Calculated properties

When a (211) slab of cubic Ag3Ge3P6Sn2 in I-43m, cubic (Ag-terminated, with 2 Sn, P, 2 P and Ge2P4 beneath, from the bulk band edges) is calculated with DFT-r2SCAN, the EA is 4.83 eV.
We ran DFT-HSE06 on a (100) slab of half-Heusler titanium cobalt antimonide (terminated by a half-occupied layer of Co, with TiSb beneath, from the bulk band edges) and found that its EA is 2.97 eV.
We ran DFT-HSE06 on the (010) surface of Ag2W2O7 in P-1 (ending in half a plane of O over O, from the bulk band edges) and found that its EA is 5.46 eV.
When a (110) slab of monoclinic CdCu2Se3SiTe in Cm, monoclinic (terminated by a half-occupied layer of Cd, with Te beneath, from the bulk band edges) is calculated with DFT-r2SCAN, the EA is 3.97 eV.